DFT results

GeHfO3 (R3m) by SG4 → mean atomic volume 14 Å³/atom
Ti2Cr (Cmcm), -1% isotropic strain within the (001) plane by optB86b-vdW → density of electronic states g(E) within roughly 0.2 eV on either side of the Fermi level 1.344 states/eV per atom
Y2NiZnC (P4/mmm) by PBEsol → compression modulus 106 GPa
PbGe8Si3 (P3m1), applied [1-100]–[11-20] shear of +1.5% by PBEsol → energy difference ΔE with respect to the unstrained lattice 0.543 meV per atom, σ_shear 0.381 GPa